Formula & Space group & Method & Result \\
\hline
KTlReCl$_6$ & P$\bar{3}$1c & HSE06 & calculated minimum direct band gap 3.02 eV \\
HfTa2Si2 & P4/mbm & r2SCAN & K$_0$ 201 GPa \\
CsLiPuCl$_5$ & C2/c & r²SCAN+rVV10 & V/N 32 Å^3/atom \\
C$_3$H$_9$N$_9$O$_2$ & P2$_1$ & r²SCAN+rVV10 & conduction-band density-of-states effective mass 11 m0; effective density of states for electrons at T = 300 K 8.8e+20 per cm³; E$_{CB2}$ − E$_{CB1}$ 0.00 eV; effective mass of holes 18 m0; density-of-states mass m$_d$* for holes 15 m0; effective density of states at the valence band edge at 300 K 1.4e+21 per cm³ \\